Be<sub>2</sub>(BO<sub>3</sub>)(OH)·H<sub>2</sub>O in Cc was studied in r2SCAN+rVV10, where its nearest neighbours (H–O) equals 0.97 Å, its nearest neighbours (B–O) equals 1.37 Å and its nearest neighbours (Be–O) equals 1.60 Å. Within DFT (r2SCAN), KNaCaMg5Si8O22F2 in C2 is found to have a nearest neighbours (Si–O) of 1.58 Å, a nearest neighbours (Mg–O) of 1.99 Å, a nearest neighbours (Mg–F) of 2.02 Å, a nearest neighbours (Ca–O) of 2.35 Å, a nearest neighbours (Na–O) of 2.42 Å and a nearest neighbours (K–O) of 2.59 Å. Within r2SCAN+rVV10, La<sub>5</sub>P<sub>4</sub>Se in Immm is found to have a nearest neighbours (La–P) of 2.94 Å and a nearest neighbours (La–Se) of 3.02 Å. Within DFT (r2SCAN), La2Cu2Ag3 in C2/m is found to have a nearest neighbours (Cu–Cu) of 2.48 Å, a nearest neighbours (Cu–Ag) of 2.68 Å and a nearest neighbours (La–Cu) of 2.96 Å. Within DFT (r2SCAN), Na<sub>2</sub>Ba<sub>2</sub>B<sub>10</sub>O<sub>17</sub>(OH)<sub>2</sub> in C2 is found to have a nearest neighbours (H–O) of 0.99 Å, a nearest neighbours (B–O) of 1.35 Å, a nearest neighbours (Na–O) of 2.37 Å and a nearest neighbours (Ba–O) of 2.71 Å. Y<sub>12</sub>Co<sub>6</sub>Sb in Im-3 was studied in DFT (r2SCAN), where its nearest neighbours (Co–Co) equals 2.16 Å, its nearest neighbours (Y–Co) equals 2.69 Å and its nearest neighbours (Y–Sb) equals 3.51 Å. Within r2SCAN+rVV10, TaPtSe<sub>5</sub> in Cmcm is found to have a nearest neighbours (Pt–Se) of 2.49 Å and a nearest neighbours (Ta–Se) of 2.62 Å. Within DFT (r2SCAN), CaBeP in P6<sub>3</sub>/mmc is found to have a nearest neighbours (Be–P) of 2.14 Å and a nearest neighbours (Ca–Be) of 3.03 Å.